First-principles data

beta-Si3N4 (space group P63/m), interstitial Pt, net spin 0 μB at charge 0 and 1 μB at charge -1 by DD-r2SCAN (remark: one charge is never the lowest (negative U); such values missed their lab check) → emission width at 0 K (electron capture at charge 0) 0.63 eV, emission width at 0 K (hole capture at charge -1) 0.61 eV
monoclinic hafnium(IV) oxide (space group P2₁/c), interstitial C, M_tot = 1 μ_B at q = -3, M_tot = 0 μ_B at q = -4, metastable state at q = -4 by HSE06 hybrid DFT (remark: one charge is never the lowest (negative U); the same atoms are lower as another defect; the host also self-traps holes; such values missed their lab check) → emission width at 0 K (hole capture at charge -4) 0.44 eV
alpha-quartz silicon(IV) oxide (space group P3₂21), substitutional Ir impurity at the Si site, M_tot = 2 μ_B at q = +1, M_tot = 3 μ_B at q = 0, metastable state at q = +1 by r2SCAN meta-GGA (remark: such values missed their lab check) → emission width at 0 K (electron capture at charge +1) 0.56 eV
wurtzite gallium mononitride (space group P6₃mc), vacancy–Li complex (v_N–Li_Ga), M_tot = 1 μ_B at q = 0, M_tot = 0 μ_B at q = -1, metastable state at q = -1 by HSE06 hybrid DFT (remark: one charge is never the lowest (negative U); such values missed their lab check) → emission width at 0 K (electron capture at charge 0) 0.42 eV
diamond cubic elemental silicon, N–Sb complex (Nᵢ–Sb_Si), total spin moment of 0 μB in the +2 charge state and 1 μB in the +1 charge state by HISS (remark: such values missed their lab check) → emission width at 0 K (electron capture at charge +2) 0.06 eV
4H-carborundum (space group P6₃mc), N–H complex (Nᵢ–Hᵢ), total spin moment of 1 μB in the +1 charge state and 0 μB in the 0 charge state by r2SCAN meta-GGA (remark: such values missed their lab check) → emission width at 0 K (electron capture at charge +1) 0.48 eV
monoclinic zirconium(IV) oxide, substitutional S impurity at the O site, 3-fold Zr-coordinated O site, mean distance 2.09 Å, total magnetic moment 0 μB for q = 0 and 1 μB for q = -1 by HISS (remark: the host also self-traps holes; such values missed their lab check) → emission width at 0 K (hole capture at charge -1) 0.54 eV
indium gallium zinc oxide (space group P2/m), vacancy–Sn complex (v_O–Sn_Ga), ordered-cation cell, O site, neighbours 2 Ga + 2 Zn, d_avg = 1.99 Å, M = 0 μB (q = +3), M = 1 μB (q = +2), metastable at q = +3 by HISS (remark: one charge is never the lowest (negative U); the pair isn't bound at some charges; such values missed their lab check) → emission width at 0 K (electron capture at charge +3) 0.45 eV